DFT results

r²SCAN run on amorphous InGaZnO_x (In/Ga/Zn molar ratio 1/1/2), Ga atom (bonded to 5 O; 3.32 Å from the defect) at an O vacancy (charge +2; the missing O was bonded to 4 In; nearest metals In at 2.3 Å, In at 2.4 Å, In at 2.4 Å, Zn at 2.8 Å and In at 3.3 Å) (remark: not checked against measurements; a learned potential made the glass; includes a lasting rearrangement of the glass; without the cell's charged background, about 0.2 eV higher per unit of positive charge; with the core hole its sign may differ) finished: initial-state Ga 1s binding-energy shift (relative to its element's mean in the defect-free film) = 0.35 eV, initial-state Ga 1s binding-energy shift (relative to the same atom without the defect) = 0.20 eV
r²SCAN run on amorphous InGaO_x (In/Ga = 1/5), Ga atom (bonded to 4 O; to 5 O without the defect; 3.81 Å from the defect) at an O vacancy holding one H (charge +1; as H on metal; the missing O was bonded to 3 Ga; nearest metals Ga at 2.0 Å, Ga at 2.1 Å, Ga at 2.2 Å, In at 3.5 Å and In at 3.7 Å) (remark: not checked against measurements; a learned potential made the glass; without the cell's charged background, about 0.2 eV higher per unit of positive charge; with the core hole its sign may differ) finished: initial-state Ga 1s binding-energy shift (relative to its element's mean in the defect-free film) = 0.35 eV, initial-state Ga 1s binding-energy shift (relative to the same atom without the defect) = 0.18 eV
r²SCAN run on amorphous InGaO_x (In/Ga = 1/2), Ga atom (bonded to 5 O; 3.50 Å from the defect) at an O vacancy holding one H (charge +1; as H on metal; the missing O was bonded to 2 In and 2 Ga; nearest metals Ga at 1.9 Å, In at 2.1 Å, In at 2.3 Å, Ga at 2.5 Å and Ga at 3.7 Å) (remark: not checked against measurements; a learned potential made the glass; the structure isn't a minimum in HSE06; without the cell's charged background, about 0.2 eV higher per unit of positive charge; with the core hole its sign may differ) finished: initial-state Ga 1s binding-energy shift (relative to its element's mean in the defect-free film) = 0.01 eV, initial-state Ga 1s binding-energy shift (relative to the same atom without the defect) = 0.06 eV
r²SCAN run on amorphous InGaZnO_x (In/Ga/Zn molar ratio 1/1/4), Ga atom (neighbours O at 1.83, 1.85 and 1.87 Å; H at 1.61 Å; nearest metal Zn at 2.97 Å; 1.61 Å from the defect) at an O vacancy holding one H (charge -1; as H on metal; the missing O was bonded to 1 In, 1 Ga and 2 Zn; nearest metals Ga at 1.9 Å, Zn at 2.1 Å, In at 2.4 Å, Zn at 2.6 Å and In at 3.3 Å) (remark: not checked against measurements; a learned potential made the glass; it may ionize in a larger cell; metals trap two of the electrons, and in HSE06 such forms are almost never as stable as charge +1; without the cell's charged background, about 0.2 eV higher per unit of positive charge; with the core hole its sign may differ) finished: initial-state Ga 1s binding-energy shift (relative to its element's mean in the defect-free film) = 0.48 eV, initial-state Ga 1s binding-energy shift (relative to the same atom without the defect) = 0.38 eV
r²SCAN run on amorphous Ga-Zn oxide (Ga:Zn = 2:1), Ga atom (bonded to 4 O; 3.05 Å from the defect) at an O vacancy (charge +2; the missing O was bonded to 2 Ga and 1 Zn; nearest metals Zn at 2.6 Å, Zn at 3.0 Å, Ga at 3.1 Å, Ga at 3.2 Å and Ga at 3.6 Å) (remark: not checked against measurements; a learned potential made the glass; without the cell's charged background, about 0.2 eV higher per unit of positive charge; with the core hole its sign may differ) finished: initial-state Ga 1s binding-energy shift (relative to its element's mean in the defect-free film) = 0.92 eV, initial-state Ga 1s binding-energy shift (relative to the same atom without the defect) = 0.83 eV
r²SCAN run on amorphous InGaZnO_x (In/Ga/Zn molar ratio 1/3/6), Ga atom (bonded to 4 O; 3.92 Å from the defect) at interstitial H (charge +1; as a hydroxyl; nearest metals Zn at 2.3 Å, Zn at 2.4 Å, Zn at 2.5 Å, Zn at 2.6 Å and In at 2.8 Å) (remark: not checked against measurements; a learned potential made the glass; includes a lasting rearrangement of the glass; without the cell's charged background, about 0.2 eV higher per unit of positive charge; with the core hole its sign may differ) finished: initial-state Ga 1s binding-energy shift (relative to its element's mean in the defect-free film) = -0.09 eV, initial-state Ga 1s binding-energy shift (relative to the same atom without the defect) = -0.19 eV
r²SCAN run on amorphous Ga-Zn oxide (Ga:Zn = 5:1), Ga atom (bonded to 4 O; to 5 O without the defect; 2.44 Å from the defect) at an O vacancy holding two H (charge 0; as two H on metals; the missing O was bonded to 3 Ga; nearest metals Ga at 1.9 Å, Ga at 2.1 Å, Ga at 2.6 Å, Ga at 3.0 Å and Ga at 3.4 Å) (remark: not checked against measurements; a learned potential made the glass; with the core hole its sign may differ) finished: initial-state Ga 1s binding-energy shift (relative to its element's mean in the defect-free film) = -0.19 eV, initial-state Ga 1s binding-energy shift (relative to the same atom without the defect) = 0.28 eV
r²SCAN run on amorphous InGaZnO_x (In/Ga/Zn molar ratio 1/4/1), Ga atom (bonded to 4 O; 2.86 Å from the defect) at interstitial H (charge -1; as H on metal; nearest metals Ga at 1.7 Å, Ga at 1.8 Å, Ga at 2.7 Å, Ga at 2.9 Å and Zn at 3.2 Å) (remark: not checked against measurements; a learned potential made the glass; usually not the lowest form at this charge; without the cell's charged background, about 0.2 eV higher per unit of positive charge; with the core hole its sign may differ) finished: initial-state Ga 1s binding-energy shift (relative to its element's mean in the defect-free film) = 0.03 eV, initial-state Ga 1s binding-energy shift (relative to the same atom without the defect) = -0.07 eV